First-principles data

* ZnInGaO4 (IGZO) (space group R3m, rhombohedral), Sr atom occupying a Ga lattice site (Sr(Ga)), modeled as ordered, 1 x 10^20 defects per cm^3 of charge -1, ignoring phonon scattering by free carriers, mean over all directions: r2SCAN + T-matrix and Boltzmann transport (remark: this method missed its lab check on dopants that give free carriers; the defect's scattering is probably a little low; the real, disordered material conducts heat much less well; probably a little high, from the phonon mesh) κ_L reduction at 300 K 24 %, increase in thermal resistivity at 300 K 13 m K/kW